Cd3Y2Al3 [P-6m2] by PET-OMat-S (machine-learned potential) -> lowest optical phonon at the zone centre (negative if imaginary) -96.28 cm⁻¹
Cs2AgInCl6 double perovskite, +4.5% biaxial strain in the (001) plane, other dimensions held by DFT (PBEsol) -> calculated smallest direct gap 1.039 eV
ZrTi7Si8 [Amm2], -2.4% biaxial strain in the (100) plane by DFT (PBEsol) -> longest distance from Si to its first shell of neighbours 3.004 Å, strain normal to the (100) plane 2.455 %
Pb2SSe [P4/mmm], +3% uniaxial strain along [001] by WC -> volume 28.2 Å³ per atom
Janus SnSSe [P3m1], +1.5% biaxial strain in the (0001) plane by HSE06@PBE -> calculated smallest direct gap 1.571 eV
NbTiCr2N2 [P4mm] by PET-OMat-S (machine-learned potential) -> bulk modulus 258 GPa
V2PBr [Amm2], at 10 GPa by DFT (PBE) (remark: doubtful) -> lattice constant a 6.576 Å, lattice constant c 5.518 Å, mean distance to the nearest neighbour 2.394 Å, shortest distance from P to its first shell of neighbours 2.320 Å, longest distance from P to its first shell of neighbours 2.333 Å, change in volume -19.82 %
AlB3N4 [Imm2] by PBE+D4 -> calculated band gap 3.09 eV
HfSnO4 [Cmmm], +1% biaxial strain in the (001) plane by DFT (PBEsol) -> lattice constant a 6.853 Å, lattice constant b 6.903 Å, lattice constant c 3.179 Å, density 7.976 g/cm³, mean distance to the nearest neighbour 2.079 Å, shortest distance from Hf to its first shell of neighbours 2.079 Å
Zr6FeTe2 [P-62m], -1.5% biaxial strain in the (0001) plane by DFT (PBE) -> volume 20.9 Å³ per atom
AgZn2InSe4 [I-42m] by PET-OMAD-S (machine-learned potential) (remark: without LO-TO splitting) -> highest zone-center phonon frequency 217 cm⁻¹
GaAlP2 [P-4m2] by GFN1-xTB (tight binding) -> shear modulus (Hill average) 37.38 GPa, Young's modulus (Hill average) 95.14 GPa, elastic constant C11 126.2 GPa, elastic constant C12 31.21 GPa, elastic constant C13 52.17 GPa, elastic constant C33 104.2 GPa
HfCoVSi2 [I-4m2] by MACE-MPA-0 (machine-learned potential) -> volume 14.5 Å³ per atom
double perovskite LiLa2RuO6, -2.25% biaxial strain in the (010) plane by vdW-DF2 -> net magnetic moment 0.30 μB per atom
purple plague (AuAl2), on the lattice of AuGa2 by DFT (PBE) -> elastic constant C44 46.71 GPa, Poisson's ratio (Hill average) 0.283, longitudinal speed of sound in a polycrystal 4.149 km/s, transverse speed of sound in a polycrystal 2.282 km/s, elastic Debye temperature 279.5 K [lab value: unstrained AuAl2 (Fm-3m): Debye temperature 192 K (from 197Au recoil-free fraction, Mössbauer recoil-free fraction)]
Na3VAs2Cl2 [Fmm2], at 0.5 GPa by AM05 (remark: doubtful) -> mean electron effective mass 2.44 electron masses